Simulation summary

| compound | system | functional | remark | result |
|---|---|---|---|---|
| O-site vacancy in 3:1 In:Ga amorphous oxide (cation atomic ratio) | sample #4 (180 atoms), Fermi level at the CBM, relative to ½O2 | r2SCAN | a learned potential made the glass; not checked against measurements | defect formation energy at the lowest-energy site, q = +2 1.08 eV; defect formation energy at the lowest-energy site, q = 0 2.27 eV |
| H_i in amorphous InGaZnO4 generated with a cooling rate of 270 K/ps | sample #5 (168 atoms), Fermi level at the CBM, relative to ½H2 | DD-PBE0 | a learned potential made the glass; not checked against measurements | defect formation energy at the lowest-energy site, q = +1 -0.60 eV; defect formation energy at the lowest-energy site (q = -1, only the hydride counted for q = -1) -0.20 eV |